crystal, symmetry, case, functional, atomic volume [A^3/atom]
GaIn₂N₂As, P3m1, -2% [0001] uniaxial strain, PET-OMAD-S (machine-learned potential), 17.5
ordered Sc₀.₆In₀.₄N, C2/m, -, MACE-MPA-0 (machine-learned potential), 12.1